Si0.5Ge0.5(100)-(2×1), with one H on each dimer atom, etch step (*GeH)(*Si)2Si(OH) + H2O(g) → (*GeH)(*Si)Si(OH)2 + *SiH (H2O breaking the Si-Si back bond), at the Si that starts bonded to O at 1.66, Si at 2.35, Si at 2.36 and Ge at 2.47 Å, whose 2.36 Å bond breaks, 1.22 nm² cell by RPBE//r2SCAN+rVV10 (remark: not checked against measurements; one random arrangement of the alloy) → initial-state adsorption energy E_ad (negative for binding) -0.14 eV, product energy relative to the separated reactants 0.06 eV
amorphous oxide of Ga and Zn in the atomic ratio 1:5, Zn atom (bonded to 4 O; 3.69 Å from the defect) at an O vacancy (charge +2; the missing O was bonded to 4 Zn; nearest metals Zn at 2.1 Å, Zn at 2.6 Å, Zn at 2.7 Å, Zn at 2.8 Å and Zn at 3.4 Å) by r²SCAN (remark: not checked against measurements; a learned potential made the glass; without the cell's charged background, about 0.2 eV higher per unit of positive charge; with the core hole its sign may differ) → Zn 1s binding energy shift without final-state effects, relative to the Zn average in the defect-free film 0.18 eV, Zn 1s binding energy shift in the initial-state approximation, relative to the same atom without the defect 0.12 eV
amorphous oxide of Ga and Zn in the atomic ratio 5:1, O atom (bonded to 2 Ga and 1 Zn; 2.85 Å from the defect) at an O vacancy (charge +2; the missing O was bonded to 3 Ga; nearest metals Ga at 1.9 Å, Ga at 2.6 Å, Ga at 2.8 Å, Ga at 3.0 Å and Ga at 3.0 Å) by r²SCAN (remark: such values missed their lab check; a learned potential made the glass; includes a lasting rearrangement of the glass) → NQCC C_Q for ¹⁷O 5.69 MHz, electric field gradient asymmetry parameter 0.32
reaction dmap* → CH3N(CH3)CH2C(CH3)O* + H* on Al-terminated Ni2Al3(10-11), dmap: 1-dimethylamino-2-propoxide by r2SCAN+rVV10//rev-vdW-DF2 (remark: not checked against measurements) → energy of reaction with all species adsorbed separately -0.04 eV
adsorbate-free Pt (111) facet, surface Pt atom (bonded to H and 9 Pt; level with the adsorbate-free surface's top heavy atom; one of 4 alike) beside reacted SiH2Cl2 (split into Cl2Si (on Pt) and 2 × H (on Pt)), at a coverage of 0.94/nm² by r2SCAN on r2SCAN+rVV10 geometries (remark: other products may be lower) → ground-state QTAIM charge of Pt -0.03 e, net Bader charge of the core-ionized platinum atom, core-hole charge included 0.03 e
adsorbate-free Al (111) facet, Ti atom (in Cl3Ti; bonded to 3 Cl, and to 4 Al of the surface) of the adsorbed product of the step TiCl4 → TiCl3* + Cl*, at a coverage of 0.91/nm² by RPBE ΔSCF on r2SCAN+rVV10 geometries (remark: its lab check passed, but had no case like this; its calibration, in a metal, may not carry over; the product may have lower forms; less sure for a transition metal in a compound) → Ti 2p3/2 core-level binding energy (CLBE, Fermi-level reference, aligned to one measured peak) 454.22 eV
Ta4N5 (I4/m), In migration by the interstitial mechanism by optB86b-vdW on r2SCAN geometries (remark: not checked against measurements; a lower path may be missing) → activation energy for migration in the [001] direction 4.29 eV, upper limit on the migration energy for diffusion in all three dimensions 5.01 eV, solution energy at the highest saddle point, relative to bulk In 9.05 eV
C interstitial near the nitrided SiO₂/4H-SiC interface on the polar faces, 5.9 Å into the 4H-SiC from interface 1, the Si face, (0001), of 4H-SiC against nitrided SiO2, bonded to 1 C + 2 Si at charge +2, bonded to 1 C + 3 Si at charge -2 by HSE (remark: one site in one model; its rebonding leaves an atom further out short of a bond) → total spin magnetization in charge state -2 0.00 Bohr magnetons, distance from the C atom to its nearest bonded neighbour, C, charge state -2 1.457 Å, IAO partial charge on C (charge state -2) -0.99 e